{"compound": "Ag₃Mg", "space_group": "P6₃/mmc, #194", "system": "(0001) face, 7.1-Å-thick slab", "method": "r²SCAN+SOC", "remark": "doubtful: it includes the strain energy of another functional's geometry", "γ_surf [J m⁻²]": 0.92}
{"compound": "Br₂Cs₃ORb", "space_group": "Immm, #71", "method": "r²SCAN", "remark": "doubtful", "directionally averaged hole effective mass (harmonic mean) [m0]": 1.005}
{"compound": "GeS₄Sc₅Se", "space_group": "C2/m, #12", "method": "LDA", "remark": "doubtful: it includes the strain energy of another functional's geometry", "ΔE_f [eV/atom]": -1.91}
{"compound": "Cu₂HgSe₃SnTe", "space_group": "Cm, #8", "method": "PBEsol", "cell volume per atom [Å³/atom]": 25.5}
{"compound": "AgCs₂CuNa₄O₄", "space_group": "Cmmm, #65", "method": "HSE06", "theoretical band-gap energy [eV]": 3.18}
{"compound": "In₆SSe₈", "space_group": "Cm, #8", "system": "v_Se (q = 0) (site 3 of 8), 45-atom supercell", "method": "HSE06+D3(BJ)", "remark": "doubtful: the cells may differ in a second way, such as a distortion that only some of them made, so their differences needn't come from the stated change", "theoretical largest E_g near the Fermi energy [eV]": 1.126, "theoretical gap between the highest occupied and lowest unoccupied levels [eV]": 1.126}
{"compound": "Al₄Ca₂PdPt₃", "space_group": "P-4m2, #115", "system": "v_Pt (q = 0) (4-fold site), pure-element reservoirs, 40-atom supercell", "method": "AM05", "remark": "doubtful: it includes the strain energy of another functional's geometry", "E_form [eV]": 2.19}
{"compound": "AuBaS₃Sc", "space_group": "P2₁/m, #11", "system": "(010) face, 3.9-Å-thick slab", "method": "HSE06", "γ_surf [J m⁻²]": 0.31}
{"compound": "BiBr₆Rh", "system": "v_Bi (q = 0) in a sheet, 32-atom supercell", "method": "HSE03", "theoretical largest E_g near the Fermi energy [eV]": 1.794, "theoretical gap between the highest occupied and lowest unoccupied levels [eV]": 0.450, "net spin magnetisation per cell [μ_B]": 3, "largest atomic spin magnetic moment [μ_B]": 0.294}
{"compound": "Mo₃Ta₄W₄", "space_group": "C2/m, #12", "system": "(110) face, 8.9-Å-thick slab", "method": "r²SCAN+rVV10", "work function φ [eV]": 4.70}
{"compound": "Al₂CS", "space_group": "I-42d, #122", "system": "(110) face, 8.9-Å-thick slab", "method": "HSE06", "VBM depth below vacuum [eV]": 5.55}
{"compound": "B₃Si", "space_group": "Imma, #74", "system": "S_B (site 2 of 4), site fraction 1/48", "method": "r²SCAN+D3(BJ)-ATM", "ΔE_sub [eV]": 4.45}
{"compound": "ScIn2GaN4", "space_group": "Cm", "system": "Mg substituting for Sc, 1 in 4", "method": "PBEsol", "theoretical largest E_g near the Fermi energy [eV]": 1.141, "theoretical gap between the highest occupied and lowest unoccupied levels [eV]": 0.000}
{"compound": "N₂OSi₂", "space_group": "Cmc2₁, #36", "method": "evGW@r²SCAN", "theoretical largest E_g near the Fermi energy [eV]": 7.759, "theoretical gap between the highest occupied and lowest unoccupied levels [eV]": 7.759}
{"compound": "cobaltite (AsCoS)", "system": "(010) face, 16.5-Å-thick slab", "method": "HSE06", "theoretical lowest direct band-gap energy E_dir [eV]": 1.169}
{"compound": "MgPtSc", "space_group": "Pnma, #62", "method": "PBEsol", "lowest optical phonon frequency at Γ (imaginary shown as negative) [cm^-1]": 48.84}
{"compound": "C₃Nb₂Ti", "space_group": "C2/m, #12", "system": "v_Nb (q = 0) (site 3 of 3), 36-atom supercell", "method": "PBEsol", "near-Fermi-level density of states (DOS, window half-width ≈ 0.4 eV) [states/eV per atom]": 0.296}
{"compound": "delta-Al₃Pd₂", "system": "Pb_Pd, dopant: Pb, 5.56%", "method": "HISS", "near-Fermi-level density of states (DOS, window half-width ≈ 0.4 eV) [states/eV per atom]": 0.168}
{"compound": "rock salt CTa", "system": "Al_Ta, site fraction 1/16", "method": "vdW-DF2", "remark": "doubtful", "ΔE_sub [eV]": 1.42}
{"compound": "TiCoAl4", "space_group": "Amm2", "system": "neutral Al vacancy (site 2 of 4), 36-atom cell, from the pure elements", "method": "PBEsol", "E_form [eV]": 1.69}
{"compound": "Pd₅Pt₄Zn₄", "space_group": "I4/m, #87", "system": "(110) face, 6.8-Å-thick slab", "method": "PBEsol", "near-Fermi-level density of states (DOS, window half-width ≈ 0.2 eV) [states/eV per atom]": 0.600}
{"compound": "InGa5Sb6", "space_group": "P1", "system": "Zn substituting for In, 1 in 4", "method": "HSE06", "remark": "doubtful", "ΔE_sub [eV]": 0.29}
{"compound": "ordered Hf₂Se₀.₅S₀.₅", "space_group": "P-6m2, #187", "system": "v_S (q = 0), 24-atom supercell", "method": "PBEsol", "near-Fermi-level density of states (DOS, window half-width ≈ 0.4 eV) [states/eV per atom]": 0.502}
{"compound": "AgCuHgS₂Se₂Sn", "space_group": "P1, #1", "method": "PET-OMAD-S (machine-learned potential)", "cell volume per atom [Å³/atom]": 23.8}
{"compound": "Al₃Cu₂Ni", "space_group": "P4/mmm, #123", "method": "r²SCAN+rVV10", "theoretical band-gap energy [eV]": 0.00}
{"compound": "Pd₂Pt₉Ti", "space_group": "P4/mmm, #123", "system": "Ag_Pd, site fraction 1/4", "method": "r²SCAN+rVV10", "near-Fermi-level density of states (DOS, window half-width ≈ 0.4 eV) [states/eV per atom]": 0.967}
{"compound": "InNb₆S₈", "space_group": "P3, #143", "method": "r²SCAN-L", "near-Fermi-level density of states (DOS, window half-width ≈ 0.4 eV) [states/eV per atom]": 0.320}
{"compound": "AsAuLa", "system": "(11-20)-oriented film, approximately 9 Å thick, indexed in the ordered unit cell, with Cu on the outermost Au sites", "method": "r²SCAN", "work function φ [eV]": 3.41}
{"compound": "Cr₂InO₁₂Sc₃", "space_group": "Amm2, #38", "method": "r²SCAN", "strong optical absorption onset E_onset at 10 μm⁻¹ [eV]": 2.708, "589 nm reflectivity [%]": 21.41, "refractive index n (λ = 589 nm)": 2.723, "extinction coefficient at 589 nm": 0.000, "refractive index n (λ = 193 nm)": 2.041, "extinction coefficient at 193 nm": 1.031}
{"compound": "Fe₉Ni₂Pt", "space_group": "P4/mmm, #123", "system": "Ag_Fe (next to 8 Fe), site fraction 1/18", "method": "PBEsol", "unit-cell parameter a [angstrom]": 3.595, "unit-cell edge length c [angstrom]": 10.84, "⟨d⟩ from the doped site to its 8 NNs [angstrom]": 2.565, "volumetric strain based on volume per atom [%]": 0.941}
{"compound": "InTa₃", "space_group": "Pm-3n, #223", "system": "Ta_In (q = 0), Ta-rich case, periodic cell with 32 atoms", "method": "PET-MAD-S 1.6 (machine-learned potential)", "E_form [eV]": -0.32}
{"compound": "OZr₃", "space_group": "R-3c, #167", "system": "Pb_Zr, site fraction 1/24", "method": "mBEEF", "near-Fermi-level density of states (DOS, window half-width ≈ 0.4 eV) [states/eV per atom]": 0.596}